{"compound": "dissociation of adsorbed Si2H6 into adsorbed SiH3SiH2 and H on O-covered, Si-terminated tetragonal WSi2(112) (12.9 O nm⁻²)", "system": "slab cell with a surface area of 1.24 nm²", "method": "optB88-vdW//rev-vdW-DF2", "remark": "not checked against measurements; the surface itself rearranges; may include a further rebuilding of the surface", "reaction energy (each species adsorbed separately) [eV]": -0.14}